HfCo8 (I4/mmm, no. 139) (AFM, alternating (001) planes) was studied in r2SCAN, where its theoretical band gap Eg equals 0.0 eV.
TiW2TaC4 (P2/m, no. 10) was studied in r2SCAN, where its theoretical band gap Eg equals 0.0 eV.
Within r2SCAN, Sc4AsTeSeS (Imma) (Imma order with 50% unlike pairs) is found to have a theoretical band gap Eg of 0.0 eV.
ZnGeF6 (P-31c, no. 163) was studied in OFR2, where its theoretical band gap Eg equals 4.5 eV.
C13H9NSe (P212121) (at 1 GPa) was studied in r²SCAN+D3(BJ), where its theoretical band gap Eg equals 2.5 eV.
Cr8Ni (I4/mmm, no. 139) was studied in r2SCAN, where its theoretical band gap Eg equals 0.0 eV.
Zr2TiS4Se2 (P3m1, no. 156) (+1% axial strain in the [11-20] direction) was studied in HSE06+D3, where its theoretical band gap Eg equals 0.7 eV.
Within r2SCAN, InCuPbS3 (Cmcm, no. 63) (remark: doubtful: the k-points may have missed a band edge, or a crossing of bands) is found to have a theoretical band gap Eg of 0.8 eV.
Within PBEsol+DMFT, ZrNiSb (Cmcm) is found to have a theoretical band gap Eg of 0.0 eV.
GaAlNSb (P2/m, no. 10) was studied in AM05, where its theoretical band gap Eg equals 0.0 eV.
K2Ga3 (I4/mmm, no. 139) was studied in HSE06, where its theoretical band gap Eg equals 0.7 eV.
Within HSE06+D3(BJ), stibnite Sb2S3 (+1.5% biaxial strain parallel to (100)) is found to have a theoretical band gap Eg of 1.8 eV. As measured, unstrained Sb2S3 (Pnma) has a band gap of 1.68 eV.
Within HSE06, ScYAl2N4 (Cmmm, no. 65) (at a pressure of 6 GPa) is found to have a theoretical band gap Eg of 1.8 eV.
Within HSE06, Na2UF8 (I4/mmm) is found to have a theoretical band gap Eg of 4.9 eV.
Within HSEsol, CeZnIn (P63/mmc, no. 194) (+2.25% biaxial strain parallel to (11-20)) is found to have a theoretical band gap Eg of 0.0 eV.
Within MN15, anticotunnite Li2O (+1.5% biaxial strain parallel to (100)) is found to have a theoretical band gap Eg of 9.0 eV. Measurements on unstrained Li2O (Fm-3m) find a band gap of 8.0 eV (single crystal).